[optB88-vdW//rev-vdW-DF2] the reaction CHCHCHCHC* + O* → CCHCHCHC* + OH* on Co(0001) (remark: not checked against measurements): reaction energy relative to isolated adsorbed species, without coadsorbate interactions = -0.12 eV
[scalar-relativistic LDA] pair of neutral Cl and As atoms in vacuum, lowest state found, impact parameter b = 0, vs. Ecm (remark: not checked against measurements): minimum internuclear distance at a collision energy of 1 eV = 1.621 Å, minimum internuclear distance at a collision energy of 3 eV = 1.562 Å, minimum internuclear distance at a collision energy of 10 eV = 1.432 Å, minimum internuclear distance at a collision energy of 30 eV = 1.246 Å, minimum internuclear distance at a collision energy of 100 eV = 0.984 Å, minimum internuclear distance at a collision energy of 300 eV = 0.731 Å
[DFT-r2SCAN] amorphous indium zinc oxide with an atomic In:Zn ratio of 2:1, O atom (bonded to 1 In and 3 Zn; 3.28 Å from the defect) at an O vacancy (charge 0; the missing O was bonded to 2 In and 2 Zn; nearest metals In at 1.7 Å, Zn at 2.2 Å, In at 2.4 Å, Zn at 2.6 Å and Zn at 3.3 Å) (remark: not checked against measurements; a learned potential made the glass; with the core hole its sign may differ): ΔEB(O 1s, initial state) with respect to the pristine-film O average = -0.27 eV, defect-induced initial-state shift in the O 1s binding energy of the same atom = -0.29 eV
[DFT-r2SCAN] In-Ga-Zn oxide (amorphous, 1:1:2 metal atomic ratio), O atom (bonded to 2 In, 1 Ga and 1 Zn; 3.05 Å from the defect) at an O vacancy holding two H (charge +2; as one H on metal and a hydroxyl; the missing O was bonded to 1 In, 1 Ga and 2 Zn; nearest metals In at 2.0 Å, Zn at 2.2 Å, Zn at 2.4 Å, Ga at 2.6 Å and Zn at 3.5 Å) (remark: not checked against measurements; a learned potential made the glass; includes a lasting rearrangement of the glass; without the cell's charged background, about 0.2 eV higher per unit of positive charge; with the core hole its sign may differ): ΔEB(O 1s, initial state) with respect to the pristine-film O average = 0.31 eV, defect-induced initial-state shift in the O 1s binding energy of the same atom = 0.02 eV
[DFT-PBEsol] polar orthorhombic (Pca21) ZrO2 with Y on 6.25% of the cation sites and compensating vacancies on 1.56% of the O sites, (001) film at -2% biaxial strain, one quasi-random Zr30Y2O63 cell, uniform polarization reversal through the tetragonal structure (remark: the same calculation in r2SCAN+rVV10 missed its lab check; real films switch at far lower fields): Ec,int from the path's maximum slope, forward direction = 7.4 MV/cm, Ec (intrinsic, max. path slope, backward) = 6.8 MV/cm
[ωB97X-D3(BJ)] gas-phase reaction CH3C(O)OH + cyclo[OSiH2OSiH2OSiH2OSiH2] → CH3C(O)OSiH2OSiH2OSiH2OSiH2OH, second reactant: a molecular model of a siloxane ring of four Si; surface modeled: silica: 298 K reaction entropy at 1 bar = -159.9 J/(mol K), ΔZPE_rxn = 2.9 kJ mol⁻¹
[LAK on r²SCAN geometries] In-Ga-Zn oxide (amorphous, 1:4:1 metal atomic ratio), In atom (neighbours O at 2.15, 2.17, 2.18, 2.19 and 2.20 Å; nearest metal Ga at 3.06 Å; 4.1 Å from the defect) at an O vacancy (charge +1; the missing O was bonded to 1 In and 2 Ga; nearest metals In at 1.6 Å, Ga at 2.6 Å, Ga at 3.1 Å, Zn at 3.3 Å and Ga at 3.4 Å) (remark: not checked against measurements; a learned potential made the glass; the isotropic part lacks core polarization; this form is never the stable one in HSE06): ¹¹⁵In Fermi contact hyperfine coupling = 103 MHz, principal ¹¹⁵In hyperfine coupling constant of least magnitude = 103 MHz, A_mid(¹¹⁵In) (hyperfine principal value of intermediate magnitude) = 103 MHz, principal hyperfine parameter Aii of ¹¹⁵In (largest in magnitude) = 104 MHz
[DD-PBE0 on HSE06 geometries] sapphire (Al2O3), Cl–vacancy defect pair (Cl_O–V_Al), charge +1, spin 1/2, about C1 symmetry, nucleus: Al with 6 O at 1.81 to 2.01 Å, 1.92 Å from the atom with the most spin (remark: the ground state is unsure): e²qQ/h of ²⁷Al = -4.81 MHz, atomic spin population (Voronoi partitioning) = -0.006 electrons
[DFT-r2SCAN] low-density a-InGaZnO4 (ρ = 5.53 g/cm³), H atom (of a hydroxyl; nearest O at 0.995 and 1.77 Å; its O has Zn at 1.94 Å (which has 4 O), Zn at 2.12 Å (4 O), In at 2.32 Å (5 O)) at interstitial H (charge -1; as a hydroxyl; nearest metals Zn at 2.3 Å, Zn at 2.4 Å, Ga at 3.0 Å, In at 3.0 Å and Zn at 3.0 Å) (remark: such values missed their lab check, which had only other elements; a learned potential made the glass; metals trap two of the electrons, and in HSE06 such forms are almost never as stable as charge +1; includes a lasting rearrangement of the glass): quadrupolar coupling C_Q(²H) = 0.212 MHz, asymmetry parameter η of the electric field gradient tensor = 0.07
[DFT-PBEsol] layered hexagonal GaN alloyed with Nd (4.17% of the cation sublattice), flat layers imposed, zero stress, one Ga46Nd2N48 special quasirandom structure (SQS) (remark: not checked against measurements): energy referenced to the wurtzite polymorph = 438.8 meV per formula unit
[PBEsol on HSE06 geometries] SiO2 on Si0.75Ge0.25(001) strained to Si, interstitial H (charge +1; 1.0 Å into the amorphous SiO2 from the interface; nearest its centre are H at 0.0 Å, O at 1.0 Å and O at 1.8 Å) in a stack (remark: atoms' shifts narrowly missed their lab check; one small model of the interface; the alloy is an ordered stand-in): initial-state Si 2p XPS shift produced by the defect at a single atomic site 3.0 Å from its center = 0.66 eV, initial-state O 1s XPS shift produced by the defect at a single atomic site 3.1 Å from its center = 0.54 eV, initial-state O 1s XPS shift produced by the defect at a single atomic site 3.8 Å from its center = 0.34 eV, initial-state O 1s XPS shift produced by the defect at a single atomic site 3.9 Å from its center = 0.53 eV, initial-state O 1s XPS shift produced by the defect at a single atomic site 4.0 Å from its center = 0.32 eV, defect-induced initial-state Si 2p binding-energy shift averaged over 2 atoms 4.0 Å from the defect center = 0.39 eV
[ωB97M-V//ωB97X-D3(BJ)] gaseous GeF2Cl2, name: dichlorodifluorogermane (remark: not checked against measurements): adiabatic ionization energy = 12.08 eV, vertical electron affinity EA_v = 0.30 eV, electron affinity E(optimized neutral) − E(optimized anion) = 1.90 eV, anion vertical electron detachment energy (VEDE) = 3.71 eV
[rev-vdW-DF2] scission of surface-bound CHCC(O)CCHCHC into surface-bound CCHCHCC(C)O and CH on Ir(111) (remark: this method missed its lab check): forward barrier Ea,fwd, referenced to the adsorbed reactant = 1.28 eV
[DFT-PBEsol] δ-TaNi3, geometry optimized at the r²SCAN level, axis convention a < c < b: areal ballistic conductance for transport normal to the (001) plane = 0.352 ×10¹⁵ S/m², areal ballistic conductance for transport normal to the (100) plane = 0.614 ×10¹⁵ S/m², areal ballistic conductance for transport normal to the (010) plane = 0.688 ×10¹⁵ S/m², areal ballistic conductance for transport normal to the (110) plane = 0.608 ×10¹⁵ S/m², areal ballistic conductance for transport normal to the (101) plane = 0.541 ×10¹⁵ S/m², areal ballistic conductance for transport normal to the (011) plane = 0.544 ×10¹⁵ S/m²
[DFT-HSE06] F on O's site in amorphous In-Zn oxide (In:Zn = 1:2), at an O site originally bonded to Zn at 1.95 Å, Zn at 1.98 Å, In at 2.17 Å, In at 2.28 Å, Fermi level at the conduction band minimum, against ½F2 and ½O2 (remark: a learned potential made the glass; not checked against measurements; one site in one model): defect formation energy E^f[X^q] for q = +1 = -1.68 eV, defect formation energy E^f[X^q] for q = -1 = 0.81 eV
[RPBE//r²SCAN+rVV10] H/Si(001)-(2×1), H-covered everywhere but the reaction site, reaction SnCl4(g) → SnCl3* + Cl* (dissociative adsorption) at neighbouring atoms of two dimers in one row (bare Ge and bare Ge), 2.36 nm² slab cell (remark: not checked against measurements): reaction energy from separated reactants to product = -1.78 eV
[rev-vdW-DF2] Al(Me-amd)(CH3CH(CH2)CH3)2 on the mixed Al/Ir termination of IrAl(110), Me-amd: N,N'-dimethylacetamidinate (remark: this method missed its lab check on binding energies): G_ads (harmonic), 10 Pa, 200 °C = -0.60 eV, G_ads (harmonic), 10 Pa, 300 °C = -0.24 eV, G_ads (harmonic), 10 Pa, 400 °C = 0.12 eV
[r²SCAN+rVV10] antipolar Pbca phase of Hf0.5Zr0.5O2, in-plane lattice fixed to the polar phase's (001) plane at +3% biaxial strain, most stable orientation of this phase, one Hf16Zr16O64 special quasirandom structure: Q_Bader(Hf), mean = 2.73 e, Q_Bader(Zr), mean = 2.69 e, Q_Bader(O), mean = -1.36 e
[BEEF-vdW on rev-vdW-DF2 geometries] bare Cu(111) substrate, ordered monolayer of the thiol C12H26S (R-SH → RS* + ½ H2, R = dodecyl), 5.21 molecules per square nanometre, with 2 in the computational cell (remark: this kind of calculation missed its lab check; without the metal adatoms that real thiolates bind; such changes were mostly too negative): coating-induced work function change = -1.27 eV
[HSE06-D3(BJ)//r²SCAN+rVV10] H-covered In0.5Ga0.5P(001)-2×2, reaction PH3(g) + H* → PH2* + H2(g) (exchange with a surface group; the molecule's H atom bonds to the surface group's H atom, and the rest of the molecule stays on the surface) at a surface P atom, one H on each dimer, 1.28 nm² cell (remark: not checked against measurements; one random arrangement of the alloy): adsorption energy before reaction (negative if bound) = -0.48 eV, reaction energy ΔE, separated reactants → separated products = 0.51 eV, ΔE_rxn from the separated reactants to the adsorbed products, prior to desorption = 0.45 eV, desorption energy of the gas-phase product = 0.06 eV
[PBEsol + a wind-force scattering model] ZrSi2 in Cmcm, jump of one host Zr atom into a neighboring Zr vacancy, 3.64 Å jump with fractional vector 0, -0.21, -0.5 (remark: the same calculation in r2SCAN missed its lab check; another atom leaves its site on the way; its sign is often wrong in transition metals): electromigration wind-force coefficient K, Z*_wind × ρ, with j parallel to the jump vector (negative = force in the direction of electron flow) = 172 μΩ-cm
[r²SCAN+rVV10] amorphous SiO2 with 4.1 OH per nm², reaction [C2H3O2]* + HfCp(NMe2)3 → NMe2* + [C2H3O2]Hf(C5H5)(NMe2)2 (HfCp(NMe2)3 = (cyclopentadienyl)tris(dimethylamido)hafnium) at a full inhibitor layer of acetic acid (bound by AcOH + OH* → C2H3O2* + H2O; 3.4 per nm²), 1.45 nm² cell (remark: not checked against measurements; one patch of a glass that a learned potential made; the slab has a lower form): E(adsorbed products) − E(separated reactants) = -1.35 eV
[ωB97M-V//ωB97X-D3(BJ)] reaction HSCH2CH2SH(g) → CH2CH2SH(g) + SH(g), parent molecule: 1,2-ethanedithiol (remark: not checked against measurements): bond dissociation energy at 0 K = 3.14 eV
[RPBE-D3//r²SCAN+rVV10] MoO2Cl2 adsorbed on bare anatase TiO2(101), coverage 0.86 per nm², intact (remark: not checked against measurements; partly dissociated, with a bond stretched by over 18%): adsorption energy (negative if bound) = -1.43 eV
[ωB97M-V//ωB97X-D3(BJ)] electron-induced dipolar dissociation of gaseous OsCl4 into Cl⁻ and OsCl3⁺ (remark: not checked against measurements; a ground state's spin is unsure): thermodynamic threshold (T = 0 K) = 8.02 eV
[a collision-limit estimate on CCSD(T)//PBE0-D3(BJ) with Lindemann falloff] the gas-phase reaction Al(MeCp)(CH3)2 → Al(MeCp)(CH3) + CH3 (remark: not checked against measurements): upper-limit log10 k (k in s⁻¹) at 300 °C with 100 Pa of N2 as bath gas = -10.5
[one-shot HSE06 on r²SCAN+rVV10 orbitals and geometries] a free-standing (100) film of 8 cation layers cut from tetragonal (P42/nmc) Hf0.5Zr0.5O2, indexed on a 3.6 × 3.6 × 5.2 Å cell, Hf and Zr in alternate planes, at -1.5% biaxial strain, bare (remark: not checked against measurements; the film left that phase as it relaxed, and what it became depends on the search): slab excess energy over the equally strained bulk, divided by the combined area of both faces = 1.175 J m⁻², ΔE vs. unstrained bulk m-phase (P21/c) = 470.0 meV per cation
[r²SCAN-D4//ωB97X-D3(BJ)] the gas-phase dissociative electron attachment e⁻ + InF2Cl → InFCl + F⁻ (remark: not checked against measurements): thermodynamic threshold (T = 0 K) = 1.07 eV
[transition-state theory on rev-vdW-DF2//r²SCAN+rVV10] native copper oxide modeled as Cu2O(100) with 5.6 bridging OH nm⁻², bis(ethylcyclopentadienyl)ruthenium adsorbed on a full inhibitor layer of ethanol (bound by EtOH + OH* → C2H5O* + H2O; 5.6 per nm²), less one molecule per cell,, lateral cell area: 1.43 nm² (remark: not checked against measurements; with estimated vibrations): base-10 logarithm of the rate constant for desorption of the intact molecule in s⁻¹ at 150 °C = 12.7
[scalar-relativistic r²SCAN] pair of neutral Pd and La atoms in vacuum, ΔE = E_pair − ΣE_atom, lowest electronic state identified (remark: not checked against measurements): interaction energy at a separation of 0.8 Å = 686.3 eV, interaction energy at a separation of 0.9 Å = 426.0 eV, interaction energy at a separation of 1 Å = 260.7 eV
[r²SCAN with HSE06 band edges + a polaron self-interaction correction] B-Ta2O5 in C2/c, H on O's site, on the 8f site with 2 Ta neighbours at a mean 1.92 Å (remark: such peaks were too low in GaN; this method missed its lab check on levels): peak emission energy Eem for hole capture at charge 0 (if radiative) = 3.52 eV
[PBE0-D3(BJ)] gas-phase reaction GeMe3(OMe) → GeHMe3 + HCHO (remark: not checked against measurements): one-step enthalpic barrier at 298 K = 256.9 kJ mol⁻¹, ΔS‡ (298 K, 1 bar), one step = -9 J/(mol K)